| Compound | Symmetry | Functional | Result |
|---|---|---|---|
| InPO4·2H2O | #14 | r2SCAN shifted to the HSE06 gap | n(589 nm, E ⊥ ab) 1.57; refractive index n along [010] at λ = 589 nm 1.59; a-axis refractive index at 589 nm 1.60 |
| K2MnRh2S6 | #12 | r2SCAN shifted to the HSE06 gap | refractive index approximately perpendicular to (001) at a wavelength of 589 nm 2.36; real part of the refractive index at 589 nm with the electric field 29° off the a axis 3.45; n (λ = 589 nm, E at 30° to b) 3.49 |
| BiO(NO3) | #54 | r2SCAN+rVV10 shifted to the HSE06 gap | a-axis refractive index at 589 nm 2.14; refractive index n along [010] at λ = 589 nm 2.28; real part of the refractive index for E ∥ c at 589 nm 2.15 |
| Zn2PdO4 | #91 | r2SCAN shifted to the HSE06 gap | real part of the refractive index at 589 nm with the electric field perpendicular to c 2.65; real part of the refractive index for E ∥ c at 589 nm 2.69 |
| BiCuOSe | #129 | r2SCAN shifted to the HSE06 gap+SOC | real part of the refractive index at 589 nm with the electric field perpendicular to c 3.58; real part of the refractive index for E ∥ c at 589 nm 3.92 |
| C14H28Al4B2Br14N4 | P-1 | r2SCAN+rVV10 shifted to the HSE06 gap | n (λ = 589 nm, E at 44° to b) 1.69; real part of the refractive index at 589 nm with the electric field 46° off the a axis 1.77; index of refraction at 589 nm for light polarized 40° from the c-axis 1.88 |
| MnCrSbF6 | #15 | r2SCAN+U shifted to the HSE06 gap | real part of the refractive index at 589 nm with the electric field 26° off the a axis 1.67; n (λ = 589 nm, E at 35° to b) 1.73; index of refraction at 589 nm for light polarized 45° from the c-axis 1.78 |
| Rb4CeTb3S8 | #166 | r2SCAN+rVV10 shifted to the HSE06 gap | real part of the refractive index at 589 nm with the electric field perpendicular to c 2.08; real part of the refractive index for E ∥ c at 589 nm 1.99 |
| C12H15NO4 | #2 | r2SCAN+rVV10 shifted to the HSE06 gap | refractive index (589 nm, nearly ⊥ bc plane) 1.54; n (λ = 589 nm, E at 27° to b) 1.93; index of refraction at 589 nm for light polarized 11° from the c-axis 2.23 |
| Sb4Se3S3 | #26 | r2SCAN+rVV10 shifted to the HSE06 gap | a-axis refractive index at 589 nm 5.56; refractive index n along [010] at λ = 589 nm 4.79; real part of the refractive index for E ∥ c at 589 nm 4.02 |
| Na3Ca3OsO8 | #166 | r2SCAN shifted to the HSE06 gap | real part of the refractive index at 589 nm with the electric field perpendicular to c 2.32; real part of the refractive index for E ∥ c at 589 nm 2.21 |
| BiCd4O(BO3)3 | #8 | r2SCAN shifted to the HSE06 gap+SOC | index of refraction at 589 nm for light polarized 12° from the c-axis 2.01; refractive index n along [010] at λ = 589 nm 2.03; real part of the refractive index at 589 nm with the electric field 22° off the a axis 2.06 |